SrCaPd2CuGe3 (P1) (-1% uniaxial strain along [001]) was studied in MACE-MPA-0 (machine-learned potential), where its volume equals 21 Å³/atom.

Within PET-OMat-S (machine-learned potential), FeMn$_2$TiO$_6$ (R3, #146) is found to have a volume of 11 Å³/atom.

ZnBi2O6 (Pnnm) was studied in PBEsol, where its volume equals 14 Å³/atom.

Fe$_5$Cu$_3$ (R-3m, #166) was studied in EAM (force field), where its volume equals 12 Å³/atom.